Formula & System & Functional & Remark & Result \\
\hline
antiferrodistortive SrTiO$_{3}$ & magnesium–niobium complex (Mg$_\text{Ti}$–Nb$_\text{Ti}$), charge -1, atom: Nb with 6 O at 1.90 to 2.01 Å, part of the defect & r2SCAN meta-GGA & - & Bader charge of Nb (ground state) 2.78 e \\
m-ZrO$_{2}$ & lanthanum–niobium complex (La$_\text{Zr}$–Nb$_\text{Zr}$), charge 0, atom: Nb with 7 O at 1.88 to 2.26 Å, part of the defect & r2SCAN meta-GGA & - & Bader charge of Nb (ground state) 2.81 e \\
interstitial Nb in a-SiN:H with 20 at.% H & net charge 0, mean of per-cell minimum-energy sites & r2SCAN meta-GGA & the glass is a bond-switching model & Bader charge of Nb 1.84 e; net spin moment 1 μB \\
an extra Nb atom in amorphous ZrB2 & relaxed from the largest voids, mean over sites & r2SCAN meta-GGA & a learned potential made the glass & Bader charge of Nb (at the easiest hop's saddle) 0.72 e; Bader volume of Nb (at the easiest hop's saddle) 15.3 Å³; magnetic moment of Nb (at the easiest hop's saddle) 0 μB; distance from Nb to its nearest atom (at the easiest hop's saddle) 2.18 Å \\